- BaSr7MnTi7O24 (R3m): r2SCAN+U magnetic moment per atom 0.00 Bohr magnetons per atom
- Fe₃O₁₆P₄ (P2₁/c): r2SCAN+U magnetic moment per atom 0.52 Bohr magnetons per atom
- MoV₁₅ (Cmmm): DFT (r2SCAN) magnetic moment per atom 0.00 Bohr magnetons per atom
- CoMg₃O₄ (Cmmm): r2SCAN+U magnetic moment per atom 0.00 Bohr magnetons per atom
- Cl₆CoPdRb₂ (R-3m): r2SCAN+U magnetic moment per atom 0.10 Bohr magnetons per atom
- Fr2VS2 (Ibam): r2SCAN+rVV10 magnetic moment per atom 0.00 Bohr magnetons per atom
- Mn2FeCuN (P4/mmm): DFT (r2SCAN) magnetic moment per atom 1.93 Bohr magnetons per atom
- Ce3MgAlS7 (P63): DFT (r2SCAN) magnetic moment per atom 0.25 Bohr magnetons per atom
- CuPtSbO6 (P-31c): DFT (r2SCAN) magnetic moment per atom 0.22 Bohr magnetons per atom
- Br₁₂FeSc₇ (R-3): r2SCAN+rVV10 magnetic moment per atom 0.00 Bohr magnetons per atom
- B₂Co₅Ta₂Zn (P4/mbm): DFT (r2SCAN) magnetic moment per atom 0.00 Bohr magnetons per atom
- CoScZr₂ (Pnma): DFT (r2SCAN) magnetic moment per atom 0.00 Bohr magnetons per atom
- AuFe₆Pd₅ (Immm): DFT (r2SCAN) magnetic moment per atom 1.72 Bohr magnetons per atom
- manganoblödite (Na₂Mn(SO₄)₂·4H₂O): r2SCAN+U magnetic moment per atom 0.20 Bohr magnetons per atom
- VMo2Se2S4 (P3m1): r2SCAN+rVV10 magnetic moment per atom 0.11 Bohr magnetons per atom
- FePd₁₄Ta (P4/mmm): DFT (r2SCAN) magnetic moment per atom 0.30 Bohr magnetons per atom
- NiRu₃Sc₄ (P4/mmm): DFT (r2SCAN) magnetic moment per atom 0.00 Bohr magnetons per atom
- CrMnSi₂ (P2₁): DFT (r2SCAN) magnetic moment per atom 0.75 Bohr magnetons per atom
- Eu₂GePd (Amm2): DFT (r2SCAN) magnetic moment per atom 3.55 Bohr magnetons per atom
- In₂La₃Sr (Pmm2): DFT (r2SCAN) magnetic moment per atom 0.17 Bohr magnetons per atom
- AuPd₈V₂ (C2/m): DFT (r2SCAN) magnetic moment per atom 0.00 Bohr magnetons per atom
- CoNi₂Se₆ (C2/m): r2SCAN+rVV10 magnetic moment per atom 0.00 Bohr magnetons per atom
- FeGaPSr (P4/nmm): DFT (r2SCAN) magnetic moment per atom 0.00 Bohr magnetons per atom
- CaN₄PuY₂ (P2/m): DFT (r2SCAN) magnetic moment per atom 0.50 Bohr magnetons per atom
- Na₃Te₆UY₂ (C2/m): r2SCAN+rVV10 magnetic moment per atom 0.00 Bohr magnetons per atom
- BaCuNi (P2₁/m): r2SCAN+rVV10 magnetic moment per atom 0.00 Bohr magnetons per atom
- V3GaCN (P-3m1): DFT (r2SCAN) magnetic moment per atom 0.00 Bohr magnetons per atom
- MgPt2RhO6 (Cmmm): DFT (r2SCAN) magnetic moment per atom 0.04 Bohr magnetons per atom
- LiPu2Cl6 (P21/c): r2SCAN+rVV10 magnetic moment per atom 1.22 Bohr magnetons per atom
- Au₃MnPd₄ (I4/mmm): DFT (r2SCAN) magnetic moment per atom 0.59 Bohr magnetons per atom
- Mo₃Pu₂Si₄ (P2₁/c): DFT (r2SCAN) magnetic moment per atom 1.06 Bohr magnetons per atom
- CNaNiO₇S (P2₁): r2SCAN+U magnetic moment per atom 0.00 Bohr magnetons per atom